nitrided GeO2 film on the Ge(001) substrate, Ge atom (bonded to 3 Ge at 2.53 to 2.64 Å; 0.0 Å from the defect's centre; 0.5 Å into the Ge from the interface) at a Ge dangling bond (backed by three Ge) (charge -1; 0.5 Å into the Ge from the interface) in a stack by HSE06 ΔSCF (remark: atoms' shifts narrowly missed their lab check; one small model of the interface) -> core-level Ge 2p binding-energy shift (relative to the same atom without the defect) -0.98 eV
pseudomorphic Si0.5Ge0.5 on Si(001), Ge atom (bonded to 3 Si at 2.41 to 2.56 Å; 2.1 Å from the defect's centre; 0.7 Å into the Si0.5Ge0.5 from the interface) at a Si vacancy (charge 0; 2.1 Å into the Si0.5Ge0.5 from the interface) in a stack by HSE06 ΔSCF (remark: atoms' shifts narrowly missed their lab check; one small model of the interface) -> core-level Ge 2p binding-energy shift (relative to the same atom without the defect) -0.10 eV